Within r2SCAN+rVV10, a surface Mo atom (bonded to O and 10 Mo, and to Cl of the adsorbate; 1.1 Å below the adsorbate-free surface's top heavy atom; one of 2 alike) beside reacted BCl3 (split into BCl2 (on Mo and O) and Cl (on Mo)) on half-monolayer (2×1) phase of O in triply coordinated sites on Mo(110) (surface coverage 0.89 nm⁻²) (remark: other products may be lower) is found to have a molybdenum–oxygen bond length of 2.08 Å, a shortest Mo–Mo bond length of 2.56 Å, an upper end of the Mo–Mo bond-length range of 3.24 Å and a Mo–Cl(ads) bond length of 2.66 Å.